Simulation summary

La₂O₆ScTi (space group P4/mmm); GGA-PBEsol; mean atomic volume 12.5 A^3/atom